compound, symmetry, case, theory, remark, result
bilayer of H-MoSeTe (Se-Mo-Te from the bottom) in AbA CbC stacking, -, "bottom-up stacking notation, uppercase anions", HSE06-D3(BJ) on r²SCAN+rVV10 geometries, not checked against measurements, "out-of-plane potential difference (top minus bottom, in vacuum) 1483.7 mV"
one bromine atom introduced into the amorphous Ti37Al27C36 structure, -, "mean across simulation boxes, uncorrected for zero-point motion", DFT (r2SCAN), "not checked against measurements; a most stable site has a host atom moved to another place, and a lower one may have been missed; a site's energy may be too low, if the glass itself settled; the glass itself settled at a site, which makes this unsure; a learned potential made the glass", energy change per atom on dissolving from Br2 gas into the most stable site -0.12 eV
hydrogen-passivated Si(110) surface with one H per outermost Si atom, -, "C atom (in C5H3F6O2; bonded to H, O and 2 C) of reacted hexafluoroacetylacetone (enol) (turned into C5H3F6O2 (with H from the slab, on Si)), adsorbed at an areal density of 0.80/nm²", PBEsol ΔSCF on r²SCAN+rVV10 geometries, not checked against measurements; other products may be lower, "XPS chemical shift of C 1s referenced to C bound to O and 2 C in gaseous Hhfac, with bond lengths to heavy atoms of 1.23, 1.43 and 1.54 Å -2.41 eV"
non-crystalline In-Zn oxide of metal composition In:Zn = 2:1, -, "Zn atom (bonded to 5 O at 2.00 to 2.24 Å), melt-quench model no. 4, without defects", HSE06 on r²SCAN geometries, such values missed their lab check; a learned potential made the glass, C_Q (e²qQ/h) of ⁶⁷Zn 18.3 MHz
the reaction AlH(N(CH3)2)* → AlH* + N(CH3)2* on Al/Cu-terminated η2-CuAl(001) (axes b < c < a), -, -, rev-vdW-DF2, this method puts whole depositions too far uphill, reaction energy for separately adsorbed reactants and products 0.31 eV
Rh(111) (clean surface), -, "ordered monolayer of the carboxylic acid C8H8O2 (R-COOH → RCOO* + ½ H2, R = benzyl), areal density 4.02 nm⁻², 2-molecule supercell", rev-vdW-DF2, this kind of calculation missed its lab check; such changes were mostly too negative, ΔWF upon coating -1.29 eV
"fluorinated anatase TiO2(001) slab with 4.7 terminal F nm⁻², in which 3.1 O nm⁻² have been exchanged, each for 2 F", -, 1.28 nm² surface cell, HSE06//r²SCAN+rVV10, "a rebuilt layer, which a real surface needn't reach", "vacuum-referenced VBM of the slab's upper half -9.91 eV; lowest unoccupied state in the upper half of the slab, referenced to the vacuum level -6.01 eV"
"As-for-Si substitution at an undercoordinated Si site (three Si–N back bonds, one dangling bond) near the interface in SiO2-capped Si3N4", -, "in the amorphous Si3N4, 6.8 Å away from interface 1", hybrid DFT (HSE06), one site in one model; shallow levels aren't counted, "q(E_F = E_VBM), a-Si3N4 2 e; stable defect charge for the Fermi level at the bottom of the conduction band of amorphous Si3N4 -2 e"
wurtzite AlN, P63mc, "Hf on Al's site next to interstitial H, charge 0, atom: Hf with 1 H at 1.85 Å and 4 N at 2.04 to 2.11 Å, part of the defect", HSE06 ΔSCF on r²SCAN geometries, "such values missed their lab check, which had only other elements; the frozen core may make Hf's shifts 10 to 20% too large", Hf 4f binding energy minus that of hafnium substituting for aluminum in charge state +1 -0.92 eV
gaseous Te(CF3), -, name: (trifluoromethyl)tellurium, binary-encounter-Bethe (BEB) theory on G0W0 levels//ωB97X-D3(BJ), not checked against measurements, electron kinetic energy at the ionisation cross-section peak (E_peak) 83 eV
hydroxyl-covered monoclinic HfO2(-111) with OH densities of 2.3 nm⁻² (terminal) and 2.3 nm⁻² (bridging), -, "Cl atom (bonded to Hf of the surface) of intact adsorbed SiMe2Cl2, adsorbed at an areal density of 0.76/nm²", r²SCAN ΔSCF on r²SCAN+rVV10 geometries, "not checked against measurements; partly dissociated, with a bond stretched by over 18%; at best metastable, as a reacted form is lower", core-level Cl 2p3/2 binding-energy shift (relative to Cl bonded to Si in gaseous SiMe2Cl2) -2.65 eV; initial-state part of the Cl 2p3/2 shift (relative to Cl bonded to Si in gaseous SiMe2Cl2) -1.07 eV; final-state (screening) part of the Cl 2p3/2 shift (relative to Cl bonded to Si in gaseous SiMe2Cl2) -1.58 eV
monoclinic CoGe, C2/m, -, DFT (r2SCAN), not checked against measurements, electron-phonon coupling parameter 0.275; xx component of the transport electron-phonon coupling constant λ_tr (along a) 0.280; yy component of the transport electron-phonon coupling constant λ_tr (along b) 0.245; zz transport e-ph coupling constant λ_tr 0.335; ω_log 18.0 meV